DFT results

LaY7O12 (space group No. 15), point defect Y_La
functional: r²SCAN with HSE06 band edges
remark: Its formation energy is below zero at every Fermi level, so either the crystal takes up this defect in bulk, or a competing phase that would limit it isn't listed
unpaired electrons (charge 0): 0.00
unpaired electrons (charge -1): 1

LaV3O9 (space group No. 11), point defect Cr_V, site 4f at 0.44 0.57 0.3
functional: r²SCAN with HSE06 band edges
unpaired electrons (charge +1): 0.00
unpaired electrons (charge 0): 1
unpaired electrons (charge -1): 2

InGa2Te3 (space group No. 12), point defect Sb_Te, site 4i at 0.16 0 0.69
functional: r²SCAN+rVV10 with HSE06 band edges
unpaired electrons (charge 0): 1
unpaired electrons (charge -1): 0.00

SrBe3O4 (space group No. 190), point defect La_Sr
functional: r²SCAN with HSE06 band edges
remark: further charges may be stable
unpaired electrons (charge +1): 0.00
unpaired electrons (charge 0): 1

Zn2Si2SbAs3 (space group No. 5), point defect V_Si
functional: r²SCAN with HSE06 band edges
remark: further charges may be stable
unpaired electrons (charge +2): 0.00
unpaired electrons (charge +1): 1
unpaired electrons (charge 0): 0.00
unpaired electrons (charge -2): 0.00
unpaired electrons (charge -3): 1

β-Ga2O3 (space group C2/m), Ni on Ga's site, site 4i at 0.34 0 0.19
functional: r²SCAN with HSE06 band edges
unpaired electrons (charge +1): 0.00
unpaired electrons (charge 0): 1
unpaired electrons (charge -1): 2

K3B6O10Br (space group No. 160), point defect Se_Br
functional: r²SCAN with HSE06 band edges
unpaired electrons (charge +1): 2
unpaired electrons (charge 0): 1
unpaired electrons (charge -1): 0.00

PbAs2O6 (space group No. 162), point defect Tl_Pb
functional: r²SCAN with HSE06 band edges
unpaired electrons (charge +1): 0.00
unpaired electrons (charge 0): 1
unpaired electrons (charge -1): 0.00